{"compound": "Co3Sn2S2", "space_group": "R-3m, No. 166", "system": "Bi atom occupying a Sn lattice site (6-fold site), 1 of 8 replaced", "method": "PBE", "substitutional energy [eV]": 0.81}